DFT results

RPBE gives a single Mo adatom on a coherently strained Pd bilayer on a substrate of Ru(0001) (remark: the same calculation in r2SCAN+rVV10 missed its lab check on metal adatoms; functionals disagree on its spin; the added element's arrangement is assumed) an E_ads (vs. isolated atom, negative = bound) of -2.853 eV. r2SCAN+rVV10 gives a lone Au ad-atom on Cu(111) (remark: this method missed its lab check on metal adatoms) an E_ads (vs. isolated atom, negative = bound) of -3.461 eV.